DFT results

Q: What does DFT-PBEsol give for Mg₇In₂ (P3̄1m, #162)?
A: The lowest optical phonon at the zone centre (negative if imaginary) is 65.22 cm⁻¹.

Task: estimate the DFT-PBEsol result for indium arsenate (I4₁/amd, #141).
Answer: lowest optical phonon at the zone centre (negative if imaginary) 55.78 cm⁻¹, mean electronic relative permittivity 4.147 and long-wavelength refractive index (mean over directions) 2.036

Q: What does DFT-PBEsol give for AgHg₂AlS₄ (I4̄2m, #121)?
A: The lowest optical phonon at the zone centre (negative if imaginary) is 28.21 cm⁻¹.

Task: estimate the PET-OMAD-S (machine-learned potential) result for Ag₈Al (I4/mmm, #139).
Answer: lowest optical phonon at the zone centre (negative if imaginary) 88.37 cm⁻¹

Q: What does MACE-MPA-0 (machine-learned potential) give for Pt₇AlGe₂ (I4/mmm, #139)?
A: The lowest optical phonon at the zone centre (negative if imaginary) is 56.80 cm⁻¹.

Q: What does DFT-PBEsol give for Au₅Cu₄ (I4/mmm, #139)?
A: The lowest optical phonon at the zone centre (negative if imaginary) is 52.81 cm⁻¹.

Q: What does DFT-PBEsol give for Ti₂FeIr (P4/mmm, #123)?
A: The lowest optical phonon at the zone centre (negative if imaginary) is 140.2 cm⁻¹.

Task: estimate the DFT-PBEsol result for Ba₂PtCu (R3m, #160).
Answer: lowest optical phonon at the zone centre (negative if imaginary) 54.16 cm⁻¹

Task: estimate the MACE-MPA-0 (machine-learned potential) result for Ni₅Al (P6̄2m, #189).
Answer: lowest optical phonon at the zone centre (negative if imaginary) 136.3 cm⁻¹

Task: estimate the EAM (force field) result for TaW₂Mo (P4mm, #99).
Answer: lowest optical phonon at the zone centre (negative if imaginary) 117.4 cm⁻¹

Q: What does PET-MAD-S 1.6 (machine-learned potential) give for YPtPdIn (F4̄3m, #216)?
A: The lowest optical phonon at the zone centre (negative if imaginary) is 65.91 cm⁻¹.

Q: What does PET-MAD-S 1.6 (machine-learned potential) give for BaSr3Pd (Cmc21)?
A: The lowest optical phonon at the zone centre (negative if imaginary) is 35.85 cm⁻¹.

Task: estimate the DFT-PBEsol result for RhCo₃Ni₂ (P3m1, #156).
Answer: lowest optical phonon at the zone centre (negative if imaginary) 74.15 cm⁻¹

Task: estimate the DFT-PBEsol result for Ta₁₀Nb₃ (P1̄, #2).
Answer: lowest optical phonon at the zone centre (negative if imaginary) 75.16 cm⁻¹

Task: estimate the MACE-MPA-0 (machine-learned potential) result for FeAl₅ (Pmma, #51).
Answer: lowest optical phonon at the zone centre (negative if imaginary) 87.57 cm⁻¹

Task: estimate the EAM (force field) result for Au₅Ag₂Al (Pbam, #55).
Answer: lowest optical phonon at the zone centre (negative if imaginary) 27.15 cm⁻¹

Q: What does MEAM (force field) give for CoPt₃ (P4/mmm, #123)?
A: The lowest optical phonon at the zone centre (negative if imaginary) is 87.85 cm⁻¹.

Q: What does MACE-MPA-0 (machine-learned potential) give for CoPdNi₂ (P3m1, #156)?
A: The lowest optical phonon at the zone centre (negative if imaginary) is 88.32 cm⁻¹.

Q: What does DFT-PBEsol give for Ba₃Pd₂Cu₂ (C2/m, #12)?
A: The lowest optical phonon at the zone centre (negative if imaginary) is 53.81 cm⁻¹.

Q: What does SevenNet-0 (machine-learned potential) give for NiCuSn₆ (R3̄, #148)?
A: The lowest optical phonon at the zone centre (negative if imaginary) is 33.95 cm⁻¹.

Q: What does MEAM (force field) give for MnFe5Ni4 (P4mm)?
A: The lowest optical phonon at the zone centre (negative if imaginary) is 53.30 cm⁻¹.

Task: estimate the DFT-PBEsol result for Ti₂TaRh₃ (P4/mmm, #123).
Answer: lowest optical phonon at the zone centre (negative if imaginary) 75.91 cm⁻¹

Task: estimate the DFT-PBEsol result for RuNi₅ (Pmmn, #59).
Answer: lowest optical phonon at the zone centre (negative if imaginary) 96.53 cm⁻¹

Q: What does PET-OMAD-S (machine-learned potential) give for Sc2PtPdGa4 (Amm2)?
A: The lowest optical phonon at the zone centre (negative if imaginary) is 80.18 cm⁻¹.

Task: estimate the DFT-PBEsol result for Ca₂Au₂Zn (P4/mbm, #127).
Answer: lowest optical phonon at the zone centre (negative if imaginary) 20.91 cm⁻¹

Q: What does PET-OMAD-S (machine-learned potential) give for Y₃Rh₂Sn (P4/mmm, #123)?
A: The lowest optical phonon at the zone centre (negative if imaginary) is 58.78 cm⁻¹.

Q: What does DFT-PBEsol give for MgAgCl₃ (P3̄1m, #162)?
A: The lowest optical phonon at the zone centre (negative if imaginary) is 32.23 cm⁻¹.

Q: What does DFT-PBEsol give for Nb6VPt (I4/mmm)?
A: The lowest optical phonon at the zone centre (negative if imaginary) is 108.6 cm⁻¹.

Q: What does DFT-PBEsol give for Fe₃CoNi₆ (P2₁/m, #11)?
A: The lowest optical phonon at the zone centre (negative if imaginary) is 120.5 cm⁻¹.

Q: What does SevenNet-l3i5 (machine-learned potential) give for BaPdInGa (R3m, #160)?
A: The lowest optical phonon at the zone centre (negative if imaginary) is 60.82 cm⁻¹.

Q: What does DFT-PBEsol give for Ni2Ag2In5Bi (P3m1)?
A: The lowest optical phonon at the zone centre (negative if imaginary) is 37.88 cm⁻¹.

Task: estimate the PET-OMat-S (machine-learned potential) result for Ti₂Ir (I4/mmm, #139).
Answer: lowest optical phonon at the zone centre (negative if imaginary) 169.2 cm⁻¹